Computed values

Crystal; Case; Theory; Remark; Initial-state part of the Te 3d5/2 shift (relative to Te bonded to 2 Si in gaseous Te(SiMe3)2) [eV]
α-cristobalite SiO2(101) with 4.9 single silanols per nm²; "Te atom (in C5H14OSbSiTe; bonded to Si and Sb) of the adsorbed product of the step O-Sb(OEt)2* + Te(SiMe3)2 → O-Sb(OEt)(Te(SiMe3))* + SiMe3(OEt) (earlier: Sb(OEt)3 binds at O-H and loses OEt as EtOH), coverage 0.61 per nm²"; r2SCAN ΔSCF on r2SCAN+rVV10 geometries; "not checked against measurements; the product may have lower forms"; 0.91